Simulation summary

Crystal	Symmetry	Case	Functional	Remark	Result
CrRh	Pmma	shear strain of +1.8% between the [010] and [001] directions	PET-OMat-S (machine-learned potential)	-	E_strain 0.960 meV/atom; shear stress 1.341 GPa
Zr4Te5S	C2/m	+3% biaxial strain in (010), no Poisson relaxation	GGA-PBEsol	-	E_strain 18.09 meV/atom; mean in-plane stress (negative in compression) 3.476 GPa
Ag2Sn2SiGeSe8	C2	-3% biaxial strain in the (010) plane	CHGNet 0.3.0 (machine-learned potential)	doubtful: it relaxed to a cell whose proportions differ from the given one's by over 8%	E_strain 1.819 meV/atom; mean in-plane stress (negative in compression) -0.353 GPa
La5Nb2O12	C2/m	uniaxially strained by +0.75% along [100]	MACE-MPA-0 (machine-learned potential)	-	E_strain 0.397 meV/atom; σ (uniaxial, tension positive) 1.095 GPa
Pb6STe5	C2/m	+1% (010) biaxial strain	GFN1-xTB (tight binding)	-	E_strain 2.947 meV/atom; mean in-plane stress (negative in compression) 1.617 GPa
BaCa4Te3Se2	Cm	+1.2% (010) biaxial strain	PET-OMat-S (machine-learned potential)	-	E_strain 2.019 meV/atom; mean in-plane stress (negative in compression) 0.829 GPa
C7H9NO2S	P1	+1.5% biaxial strain in (100), no Poisson relaxation	r2SCAN+D3(BJ)	-	E_strain 0.387 meV/atom; mean in-plane stress (negative in compression) 0.410 GPa
Co3CuNi4	Cm	-1.5% biaxial strain in the (001) plane	MACE-MPA-0 (machine-learned potential)	-	E_strain 6.694 meV/atom; mean in-plane stress (negative in compression) -6.651 GPa
Ta2CoIrGe2	Pmc21	-1.2% (100) biaxial strain	GGA-PBEsol	-	E_strain 4.761 meV/atom; mean in-plane stress (negative in compression) -4.324 GPa
Ti5RuFe4	P4/mmm	+1.6% uniaxial strain along [110]	SevenNet-0 (machine-learned potential)	-	E_strain 0.790 meV/atom; σ (uniaxial, tension positive) 1.143 GPa
open-framework silicon (Si24)	Cmcm	uniaxially strained by +1.6% along [001]	modified Tersoff (force field)	doubtful: it relaxed to a cell whose proportions differ from the given one's by over 8%	E_strain 2.091 meV/atom; σ (uniaxial, tension positive) 1.952 GPa
Rh2Pd3	R-3m	+1.6% uniaxial strain along [1-100], other dimensions held	PET-OMat-S (machine-learned potential)	-	E_strain 3.273 meV/atom; σ (uniaxial, tension positive) 4.333 GPa
Tl2PbBr4	C2/m	uniaxially strained by -1.2% along [100]	PET-OMAD-S (machine-learned potential)	-	E_strain 0.085 meV/atom; σ (uniaxial, tension positive) -0.057 GPa
NiCr2SnO6	R3	+1.5% (11-20) biaxial strain	SevenNet-l3i5 (machine-learned potential)	-	E_strain 3.928 meV/atom; mean in-plane stress (negative in compression) 3.829 GPa
YIr2In	P63/mmc	uniaxially strained by +1.5% along [1-100]	r²SCAN	-	E_strain 1.684 meV/atom; σ (uniaxial, tension positive) 1.728 GPa
RuCo4Al5	Cmmm	-2.4% biaxial strain in the (001) plane, other dimensions held	MACE-MPA-0 (machine-learned potential)	-	E_strain 20.95 meV/atom; mean in-plane stress (negative in compression) -12.42 GPa
Zn2Si2PSb2As	C2	+1.5% (001) biaxial strain	CHGNet 0.3.0+D3(BJ) (machine-learned potential)	-	E_strain 0.610 meV/atom; mean in-plane stress (negative in compression) 0.343 GPa
La2YScO6	P-6m2	uniaxially strained by -1% along [0001]	r²SCAN	-	E_strain 2.083 meV/atom; σ (uniaxial, tension positive) -3.229 GPa
SrCaPd2Al4Si2	C2	-2.4% biaxial strain in the (100) plane	PET-OMat-S (machine-learned potential)	-	E_strain 10.66 meV/atom; mean in-plane stress (negative in compression) -3.710 GPa
WS2 (tungsten disulphide)	-	2D form, both in-plane lattice constants changed by +1%	r²SCAN	-	E_strain 3.302 meV/atom; mean in-plane 2D stress (positive = tensile) 1.848 N/m
HgIn4As4Se	R3m	shear strain of +1.5% between the [0001] and [1-100] directions	r²SCAN	-	E_strain 0.442 meV/atom; shear stress 0.328 GPa
YBrClI	P-1	uniaxially strained by +1% along [010]	MACE-MPA-0+D3(BJ) (machine-learned potential)	-	E_strain 0.453 meV/atom; σ (uniaxial, tension positive) 0.478 GPa
ZrSPo	Pnma	uniaxial [100] strain of +3%, laterally clamped	r2SCAN+D3(BJ)	-	E_strain 6.694 meV/atom; σ (uniaxial, tension positive) 2.486 GPa
Ba2SiO4 (barium orthosilicate)	P21/m	-1.2% (100) biaxial strain	r²SCAN	-	E_strain 1.722 meV/atom; mean in-plane stress (negative in compression) -1.081 GPa
AgCu2	Cmcm	shear strain of +3% between the [100] and [010] directions	MACE-MPA-0 (machine-learned potential)	-	E_strain 1.863 meV/atom; shear stress 1.410 GPa
YGe3	Cmcm	+2% biaxial strain in (100), no Poisson relaxation	SevenNet-l3i5 (machine-learned potential)	-	E_strain 8.651 meV/atom; mean in-plane stress (negative in compression) 3.147 GPa
LaTaN2O	Fmmm	uniaxially strained by +3% along [100]	SevenNet-l3i5 (machine-learned potential)	-	E_strain 10.32 meV/atom; σ (uniaxial, tension positive) 8.172 GPa
BaLa2O4	Cmcm	-0.75% uniaxial strain along [100]	PET-MAD-S 1.6 (machine-learned potential)	-	E_strain 0.457 meV/atom; σ (uniaxial, tension positive) -1.120 GPa
In2GaS	Cmcm	-3% (010) biaxial strain	PET-OMAD-S (machine-learned potential)	-	E_strain 10.84 meV/atom; mean in-plane stress (negative in compression) -2.768 GPa
W2S2SeTe	P3m1	-2% (0001) biaxial strain	r2SCAN+D3(BJ)	-	E_strain 13.42 meV/atom; mean in-plane stress (negative in compression) -5.436 GPa
SnPbSeTe	P4/nmm	+1.5% (001) biaxial strain	rev-vdW-DF2	doubtful	E_strain 5.183 meV/atom
InCuAl2O4	P-6m2	uniaxially strained by -0.75% along [11-20]	GGA-PBEsol	-	E_strain 0.603 meV/atom; σ (uniaxial, tension positive) -2.105 GPa